[r²SCAN] Si dangling bond (backed by two Si and one O) with added H near the interface of HfO2/nitrided SiO2 on Si(001), 0.4 Å deep in Si, interface 1, top SiO2/Si(001) interface (remark: one site in one model; a lower structure may be missing; the same calculation in HSE06 missed its lab check): binding energy (positive if bound) relative to interstitial H 6.5 Å into the Si (Fermi level at the VBM of Si) = 2.31 eV, binding energy (positive if bound) relative to interstitial H 6.5 Å into the Si (Fermi level at mid-gap of Si) = 2.70 eV, binding energy (positive if bound) relative to interstitial H 6.5 Å into the Si (Fermi level at the CBM of Si) = 2.65 eV